First-principles data

## YIrSn (001) (Pnma, orthorhombic), slab thickness = 11.9 Å
r²SCAN results
density of electronic states g(E) within roughly 0.2 eV on either side of the Fermi level: 0.628 states/eV per atom

## NiAu2In (P4/mmm, tetragonal)
r²SCAN results
density of electronic states g(E) within roughly 0.4 eV on either side of the Fermi level: 0.450 states/eV per atom

## AgZn5 (P-62m, hexagonal)
r²SCAN results
density of electronic states g(E) within roughly 0.4 eV on either side of the Fermi level: 0.177 states/eV per atom

## Pd2Au2Al (I4/mmm, tetragonal)
SevenNet-0 (machine-learned potential) results
bulk modulus: 146 GPa

## YCu2Al3 (P6/mmm, hexagonal), point defect Hg_Al, 1 out of 18
LDA results
remark: doubtful: it includes the strain energy of another functional's geometry
substitution energy E_sub: 0.29 eV

## Sc8Sn2Se3S3 (C2/m, monoclinic)
LDA results
remark: doubtful: it includes the strain energy of another functional's geometry
formation energy from the elements: -1.61 eV/atom

## Hg2ZnSeTe2 (010) (Cm, monoclinic), slab thickness = 6.6 Å
HSE03 results
valence band maximum below the vacuum level: 5.55 eV

## Ba2Zn4AlSn3 (C222, orthorhombic), point defect Cu_Zn (site 2 of 3), 1 out of 12
SevenNet-0 (machine-learned potential) results
substitution energy E_sub: 0.17 eV